DFT results

Ba3YFe2O9 (P-3m1) by r²SCAN+U → average Bader volume per Ba atom 21.2 Å3, average Bader volume per Y atom 11.6 Å3, average Bader volume per Fe atom 6.9 Å3, average Bader volume per O atom 12.6 Å3
AgZn6Ga (R-3) by r²SCAN → closest Zn–Zn contact distance 2.55 angstrom, first-neighbor distance r(Zn–Ga) 2.69 angstrom, first-neighbor distance r(Ag–Zn) 2.72 angstrom
AlF6MnTl (P312, no. 149) by r²SCAN+U → electron eff. mass (ab plane) 0.92 m0, electron effective mass along the c axis 1.2 m0
AgBa4Mg (P4/mmm, no. 123) by r²SCAN → orbital-resolved DOS at E_F for Ba 5d (eV⁻¹ per Ba atom) 0.94, orbital-resolved DOS at E_F for Ag 4d (eV⁻¹ per Ag atom) 0.030